Computed values

rev-vdW-DF2 predicts that adsorbed P atom on Ru(0001) (remark: this method missed its lab check) has a formation energy (against PH3(g) and H2(g)) of -2.26 eV. DFT-r2SCAN predicts that an extra Rh atom in hydrogenated amorphous silicon carbonitride (SiCN:H) with 39% H (charge +3, mean over cells' lowest sites) (remark: this method missed its lab check; the glass is a bond-switching model) has a distance from Rh to its nearest atom of 1.57 Å.